compound, symmetry, theory, result
ordered Ba0.75Ca0.25S, #65, r2SCAN+rVV10, Ba 5p electron count per atom (filled states) 6.0; centre of gravity of the occupied Ba 5p states with respect to the top of the valence band -11.51 eV; S 3p electron count per atom (filled states) 5.5; centre of gravity of the occupied S 3p states with respect to the top of the valence band -0.92 eV
Rb3K3Te2S4, #189, r2SCAN+rVV10, average volume of rubidium atoms by Bader partitioning 31.0 Å3; average volume of potassium atoms by Bader partitioning 22.5 Å3; average volume of tellurium atoms by Bader partitioning 53.3 Å3; average volume of sulfur atoms by Bader partitioning 37.6 Å3
Zr5In3Ga, #193, DFT (r2SCAN), electric field gradient Vzz at In -7.78 ×10²¹ V/m²; EFG asymmetry parameter η at the In site 0.40; In quadrupolar coupling constant CQ (absolute value) 145 MHz; highest ν_NQR(In) 23.9 MHz; electric field gradient Vzz at Ga 3.97 ×10²¹ V/m²; EFG asymmetry parameter η at the Ga site 0.00
Sc2InB2, #65, DFT (r2SCAN), ΔHf -0.67 eV/atom
C12H10CdN2O4, #98, r2SCAN+rVV10, average N Bader charge -1.34 e; average H Bader charge 0.10 e; average Cd Bader charge 1.36 e; average C Bader charge 0.45 e; average O Bader charge -1.27 e
Fr2SrF4, I4/mmm, hybrid DFT (HSE06), calculated minimum direct band gap 7.17 eV; calculated SOC-corrected band gap 6.88 eV; calculated Eg^dir (with SOC) 7.02 eV
Mn3Fe4, #139, DFT (r2SCAN), dNN(Fe–Fe) 2.45 angstrom; dNN(Mn–Mn) 2.54 angstrom; minimum manganese–iron bond distance d_min 2.59 angstrom
Sr2ZrGeO6, #225, DFT (r2SCAN), energy spacing of the two uppermost valence bands 0.00 eV